Task: estimate the DFT-PBEsol result for Hg_In in Ga2InSb3 (space group C2, #5) (sublattice concentration 1/6).
Answer: density of states within about 0.4 eV of the Fermi energy 0.390 states/eV per atom

Task: estimate the r2SCAN+SOC result for Sb_P (site 2 of 2) in Fe2LiNaP2 (space group P4mm, #99) (sublattice concentration 1/8).
Answer: density of states within about 0.4 eV of the Fermi energy 0.551 states/eV per atom